{"compound": "cubic barium oxide", "space_group": "Pm3̄m", "system": "at the lattice parameters of SrO", "measured": "unstrained BaO (phase not stated): electron mass = 0.86 m_e (500 to 700 K, polaron, Hall mobility)", "method": "DFT-PBEsol", "m_e* [m_e]": 0.37}
{"compound": "cubic ordered CuI₀.₇₅Cl₀.₂₅", "space_group": "P4̄3m", "system": "biaxially strained by -1.5% in the (001) plane", "method": "GFN1-xTB (tight binding)", "m_e* [m_e]": 0.22}
{"compound": "monoclinic Nb₂Sn₃S₁₀", "space_group": "C2/m", "system": "+1.5% shear deformation between [010] and [100]", "method": "r2SCAN+D3(BJ)", "m_e* [m_e]": 0.94}
{"compound": "triclinic C₁₀H₁₀Br₂N₂", "space_group": "P1̄", "system": "at p = 4 GPa", "method": "r2SCAN+D3(BJ)", "remark": "doubtful: the cell isn't fully relaxed", "m_e* [m_e]": 1.75}
{"compound": "orthorhombic NaSr₂Ca₂B₃N₆", "space_group": "Fmmm", "method": "DFT-HSE06", "m_e* [m_e]": 0.39}
{"compound": "tetragonal AgPbSeF", "space_group": "P4/nmm", "method": "vdW-DF3-opt1", "remark": "doubtful", "m_e* [m_e]": 0.33}
{"compound": "monoclinic Cu₄Sb₄Se₃STe₄", "space_group": "Pm", "system": "biaxially strained by -1% in the (001) plane", "method": "rev-vdW-DF2", "m_e* [m_e]": 0.10}
{"compound": "trigonal Ba₃As₂S₈", "space_group": "P3̄m1", "system": "biaxially strained by +0.75% in the (0001) plane", "method": "DFT-r2SCAN", "m_e* [m_e]": 0.42}
{"compound": "rhombohedral Al4C3", "space_group": "R-3m", "system": "+1.12% shear strain between [0001] and [11-20]", "method": "DFT-HSE06", "remark": "doubtful", "m_e* [m_e]": 0.34}
{"compound": "orthorhombic C₂Cl₃N", "space_group": "Cmc2₁", "system": "at p = 3 GPa", "method": "rVV10", "m_e* [m_e]": 1.26}
{"compound": "Cs2BaCd2S4", "space_group": "C2/m", "method": "DFT-PBEsol", "m_e* [m_e]": 0.28}
{"compound": "tetragonal InBiV₂O₈", "space_group": "I4̄", "method": "mBJ", "m_e* [m_e]": 1.96}
{"compound": "tetragonal magnesium zirconate", "space_group": "P4mm", "method": "DFT-r2SCAN", "m_e* [m_e]": 0.46}
{"compound": "rhombohedral GeZr₃SnO₁₀", "space_group": "R3m", "method": "DFT-r2SCAN", "m_e* [m_e]": 0.84}
{"compound": "RbNaZnTe2", "space_group": "C2/c", "method": "DFT-r2SCAN", "m_e* [m_e]": 0.22}
{"compound": "trigonal NaSrRhF₆", "space_group": "P312", "system": "biaxially strained by +0.8% in the (0001) plane", "method": "DFT-r2SCAN", "remark": "doubtful", "m_e* [m_e]": 4.86}
{"compound": "triclinic Sb₂SnTeSe₄", "space_group": "P1", "method": "DFT-r2SCAN", "remark": "doubtful", "m_e* [m_e]": 0.87}
{"compound": "cubic NaSrHgBi", "space_group": "F4̄3m", "system": "biaxially strained by -4.5% in the (001) plane, cell otherwise fixed", "method": "DFT (LDA)", "remark": "doubtful: the gap is so narrow that the bands may be inverted", "m_e* [m_e]": 0.21}
{"compound": "tetragonal Al₂GeSe", "space_group": "I4̄2d", "method": "optB88-vdW", "m_e* [m_e]": 0.10}
{"compound": "orthorhombic BaSrRhH₅", "space_group": "Imm2", "system": "-1.2% [100] uniaxial strain", "method": "MS2", "m_e* [m_e]": 0.70}
{"compound": "monoclinic Al₂Se₅", "space_group": "C2/m", "system": "at p = 3 GPa", "method": "r2SCAN+D3(BJ)", "m_e* [m_e]": 0.26}
{"compound": "MgCd3Zn2S6", "space_group": "P3m1", "method": "DFT-HSE06", "m_e* [m_e]": 0.21}
{"compound": "HP-clinoenstatite magnesium metasilicate", "system": "+5.4% shear deformation between [001] and [010]", "method": "DFT-PBEsol", "m_e* [m_e]": 0.41}
{"compound": "hexagonal CaCdPH", "space_group": "P6₃mc", "system": "biaxially strained by -2% in the (0001) plane", "method": "DFT-PBEsol", "m_e* [m_e]": 0.44}
{"compound": "C5H5ClIAs", "space_group": "P21/m", "system": "at 2 GPa", "method": "HSE06+D3(BJ)", "remark": "doubtful", "m_e* [m_e]": 1.38}
{"compound": "tetragonal K₂BaTa₂O₇", "space_group": "I4/mmm", "system": "at the lattice parameters of K₂SrTa₂O₇", "method": "HLE17", "m_e* [m_e]": 0.50}
{"compound": "monoclinic Pb₄SSe₂Te", "space_group": "C2/m", "system": "biaxially strained by -0.75% in the (001) plane", "method": "DFT-r2SCAN", "m_e* [m_e]": 0.16}
{"compound": "Li5PSe", "space_group": "P4/mmm", "method": "PBEsol+D3(BJ)", "m_e* [m_e]": 0.48}
{"compound": "hexagonal xenon", "space_group": "P6₃/mmc", "method": "rVV10", "m_e* [m_e]": 0.35}
{"compound": "orthorhombic lanthanum yttrium oxide", "space_group": "Imma", "system": "biaxially strained by -2% in the (100) plane", "method": "DFT-r2SCAN", "m_e* [m_e]": 1.07}
{"compound": "Tl2PbBr4", "space_group": "C2/m", "system": "-3.6% uniaxial strain along [100], other dimensions held", "method": "DFT-PBEsol", "m_e* [m_e]": 0.24}
{"compound": "orthorhombic AuRhGeS₄", "space_group": "Imma", "method": "WC", "m_e* [m_e]": 0.33}